Simulation summary

At the HSE12 level, the (0 1 0) Ba1 Si1 Te3 surface (space group No. 2) (7.7 Å film) shows an IP of 5.72 eV.

According to DFT (PBEsol), the (100) surface of TiGeO4 (space group C2/m) (14.0 Å film) has an IP of 6.21 eV.

At the TM level, the (110) surface of ThNiPb (space group F-43m) (13.9 Å film) shows an IP of 3.50 eV.

According to DFT (PBEsol), the (11-20) surface of MgCdZn2Te4 (space group R3m) (11.0 Å film) has an IP of 5.32 eV.